We ran r2SCAN+rVV10 on B-Ta$_2$O$_5$ (at 6 GPa) and found that its average electron effective mass is 1.51 m₀.
When β-quartz SiO$_2$ (+2% uniaxial strain along [0001]) is calculated with GGA-PBEsol, the average electron effective mass is 0.52 m₀. In experiments on SiO2 (amorphous), the electron mass is 0.5 m_e (film, tunnelling effective mass, thermally grown thin oxide, Fowler-Nordheim tunnelling).